First-principles data

optB88-vdW//r2SCAN+rVV10 gives the reaction O-H* + HfCpCl3 → O-Hf(C5H5)Cl2* + HCl (HfCpCl3 = trichloro(cyclopentadienyl)hafnium) on TiN(111) surface with a full O monolayer at bulk-continuation N sites, one in three O present as O-H (surface cell area 0.93 nm²) (remark: r2SCAN+rVV10 missed its lab check on barriers; a lower path may exist; other bonds change too) an ETS − EIS, with the adsorbed state as initial state (IS) of 0.82 eV and an energy of the transition state with respect to the separated reactants of -0.19 eV. r2SCAN+rVV10 gives an antiparallel bilayer of GaSe in AbbA BaaB stacking (stacking sequence read from the bottom up, capital letters denote anions) (remark: not checked against measurements) a computed band-gap energy of 2.1 eV.